Simulation summary

| Formula | Case | Functional | Remark | QCC C_Q for In-115 [MHz] |
|---|---|---|---|---|
| InGaZnO<sub>4</sub> in the amorphous phase | In atom (bonded to 6 O at 2.14 to 2.32 Å), defect-free, quenched sample 2 | LAK on r2SCAN geometries | such values missed their lab check, which had only other elements; a learned potential made the glass | -76 |